According to DFT-LDA, LaY4Al2 (space group R-3m) (remark: doubtful: it includes the strain energy of another functional's geometry) has a heat of formation of -0.21 eV per atom.
According to r2SCAN meta-GGA, the neutral V_Ir defect (site 1 of 3) in Sr2Ir4InGe3 (space group P-4m2, No. 115) (cell size N_atoms = 30) has an avg. 1NN radial relaxation around the defect (+ outward, − inward) of -0.084 angstrom and a largest atomic shift in the host crystal of 0.115 angstrom.
According to HSE06 hybrid DFT, CaBi2F8 (space group I4/mmm, No. 139) has a heat of formation of -2.84 eV per atom.
According to BEEF-vdW, the (110) LaCoC2 surface (space group Amm2, No. 38) (t_film = 11.8 Å) has an ionization potential of 3.29 eV.